* Hf1 O4 Zr1 (P2_1, No. 4): PBEsol E_f -3.63 eV per atom
* MoCo2Al (Fm-3m): LDA net magnetization 0.46 μB/atom
* Au3Mg (Pm-3m): PBEsol E_f -0.40 eV per atom
* Sb4SSeTe4 (C2/m), at 4 GPa: PET-OMAD-S+D3(BJ) (machine-learned potential) average volume per atom 25.8 Å³ per atom